Computed values

## interstitial H near the nitrided SiO2/4H-SiC(11-20) interface, 3.7 Å into 4H-SiC from interface 1, configuration with 1 C + 1 Si neighbours in the +1 state and 3 Si neighbours in the -1 state
HSE06 results
remark: one site in one model; a metastable level; this method missed its lab check; includes rebonding
Franck–Condon level for 0 → +1 above the valence band top of 4H-SiC: 1.61 eV
lattice relaxation energy following the vertical 0 → +1 transition: 0.88 eV
mass-weighted displacement ΔQ between charge states +1 and 0: 4.7 amu^½ Å